DFT results

| compound | space group | case | functional | remark | formation energy [eV] |
|---|---|---|---|---|---|
| SnSi4CGe4 | Cm | neutral Si vacancy (site 3 of 4), 30-atom simulation cell, with respect to the elemental phases | SevenNet-0 (machine-learned potential) | doubtful: it relaxed to a cell whose proportions differ from the given one's by over 8% | 0.2 |
| TiSeS | P-3m1 | neutral Ti vacancy (next to 6 Se), 24-atom simulation cell, with respect to the elemental phases | optB88-vdW | doubtful: it includes the strain energy of another functional's geometry | 5.3 |
| ZrTiC2 | P4/mmm | neutral C vacancy (next to 2 Ti and 4 Zr), 32-atom cell, from the pure elements | r2SCAN | doubtful: it includes the strain energy of another functional's geometry | 1.1 |
| indium arsenide (InAs) | - | neutral In vacancy, As-rich environment, 32 atoms per supercell | PBEsol | - | 2.9 |